Formula & Space group & System & Functional & Result \\
\hline
Fe₅SiB₂ & I4/mcm & - & r2SCAN meta-GGA & average interband ε_2 from 800 to 2500 nm 37.5; spectrally averaged (700–1350 nm) volume-normalised absorption of a small nanosphere in water 5.6 μm² per μm³; spectrally averaged (400–700 nm) volume-normalised absorption of a small nanosphere in water 16.9 μm² per μm³ \\
DyCu4Zn2 & I4/mmm & (112) surface & r2SCAN meta-GGA & WF 3.84 eV \\